Task: estimate the HSE result for an As dangling bond, backed by one As, one Ga and one In, where S replaces the As, near the interface of Al2O3 on In0.5Ga0.5As(001) with As termination (in In0.5Ga0.5As, 1.3 Å from the lower As-terminated In0.5Ga0.5As(001)/Al2O3 interface (no. 2)) (remark: one site in one model; not checked against measurements).
Answer: passivation reaction energy (negative if exothermic) exchanging atoms with orthorhombic S8 and grey As (Fermi level at mid-gap of In0.5Ga0.5As) -0.74 eV